Simulation summary

Task: estimate the DFT-r2SCAN result for the recoil ejection of HfF from the surface of rearranged form of amorphous HfO2 with F, then modified (O replaced by 2 F: 3.3 per nm²) (outward-normal kick to the whole HfF group, 1 Hf-O and 5 Hf-F bonds to the surface, Hf 2.21 Å below the highest atom, 1.19 nm² cell, 0 K) (remark: not checked against measurements; a learned potential made the glass).
Answer: frozen-atom removal energy (to take neutral HfF far away with every atom frozen) 21.73 eV

Task: estimate the HSE06 on r2SCAN geometries result for the recoil ejection of H from the surface of Ge(100)-(2×1), with one SH and one H on each dimer, and every SH on the same side of the row (kick along the outward normal to the H atom, which has 1 H-Ge bond to the surface and lies 0.89 Å below the highest atom, 1.28 nm² cell at 0 K) (remark: the same calculation in r2SCAN missed its lab check on differences between elements' cohesive energies).
Answer: frozen-atom removal energy (to take neutral H far away with every atom frozen) 3.14 eV